Computed values

Ni4Pd3In3 in P2/m, no. 10
functional: PBEsol
DOS within ~0.2 eV of EF: 0.785 states/eV per atom
polycrystalline shear modulus in the Voigt-Reuss-Hill approximation: 35.18 GPa
VRH Young's modulus: 97.31 GPa
polycrystalline Poisson's ratio ν (Hill average): 0.383
aggregate compressional wave velocity VP: 4.401 km/s
S-wave velocity of the polycrystalline material: 1.916 km/s

LaNiCuSi2 in P4/nmm, no. 129, (001) plane strained biaxially by +0.5%
functional: PBEsol
DOS within ~0.2 eV of EF: 0.400 states/eV per atom
strain energy per atom: 0.491 meV per atom
average in-plane stress (tensile positive): 0.946 GPa

V4AuAsO2 in P-6m2, on the lattice of Ti4AuAsO2
functional: LDA
DOS within ~0.2 eV of EF: 1.124 states/eV per atom

TaAl6 in C2/m, no. 12
functional: BEEF-vdW
DOS within ~0.2 eV of EF: 0.476 states/eV per atom

Ti2Pt3 in Immm
functional: LDA
DOS within ~0.2 eV of EF: 0.863 states/eV per atom

Al2SnN in P6_3/mmc, no. 194, constrained to the Sc2SnN lattice
functional: PBEsol
DOS within ~0.2 eV of EF: 0.488 states/eV per atom

TaV3Pd4 in Pmm2
functional: MS0
DOS within ~0.2 eV of EF: 0.728 states/eV per atom

Ge3S2Te4 in P3m1, no. 156, constrained to the Hf3S2Te4 lattice
functional: rev-vdW-DF2
DOS within ~0.2 eV of EF: 0.750 states/eV per atom

AgSn in P6_3/mmc, no. 194
functional: PBEsol
DOS within ~0.2 eV of EF: 0.358 states/eV per atom
average vF: 11.56 10⁵ m/s
energy per atom referenced to the CsCl-type structure: -80.04 meV per atom

Ca2Ni2O5 in P4/mmm, no. 123, (110) plane strained biaxially by +3.6%
functional: r²SCAN
remark: doubtful
DOS within ~0.2 eV of EF: 0.385 states/eV per atom

Rb2IrCl2Br4 in I4/mmm
functional: MS-PBEl
DOS within ~0.2 eV of EF: 0.698 states/eV per atom
spin polarization P close to the Fermi level: -82.99 %
highest spin moment of any atom: 0.621 μ_B

MgTi2TaO6 in R3, no. 146, (0001) plane strained biaxially by -0.8%
functional: r²SCAN
remark: doubtful: the average over energy may be far from the value at the Fermi level itself, and can even change the other way
DOS within ~0.2 eV of EF: 0.427 states/eV per atom

Mn2Hg2SeTe3 in Cm, on the lattice of Zn2Hg2SeTe3
functional: PBEsol
remark: doubtful: it relaxed to a cell whose proportions differ from the given one's by over 8%
DOS within ~0.2 eV of EF: 0.280 states/eV per atom
spin polarization P close to the Fermi level: -39.73 %
highest spin moment of any atom: 4.163 μ_B

TaW2S4Se2 in P3m1, no. 156
functional: rev-vdW-DF2
DOS within ~0.2 eV of EF: 0.327 states/eV per atom

ScCuPb in P-62m, +0.8% biaxial strain in the (10-10) plane
functional: r²SCAN
DOS within ~0.2 eV of EF: 0.184 states/eV per atom
strain energy per atom: 1.035 meV per atom
average in-plane stress (tensile positive): 1.166 GPa

Sc3Fe2RuSi3 in Amm2, no. 38, (001) plane strained biaxially by -1.2%
functional: PBEsol
DOS within ~0.2 eV of EF: 0.431 states/eV per atom
spin polarization P close to the Fermi level: 10.46 %
highest spin moment of any atom: 0.378 μ_B
strain energy per atom: 3.846 meV per atom
average in-plane stress (tensile positive): -3.416 GPa